TPSS run on Ir3WO8 (space group Immm) (remark: doubtful: it includes the strain energy of another functional's geometry) finished: excess enthalpy over a mechanical mixture of P42/mnm IrO2 and P42/mnm WO2 = -19.41 meV per atom
PBEsol run on IrWO4 (space group #109) (remark: doubtful: the cell and its end members may not have kept one structure) finished: excess enthalpy over a mechanical mixture of P42/mnm IrO2 and P42/mnm WO2 = 29.68 meV per atom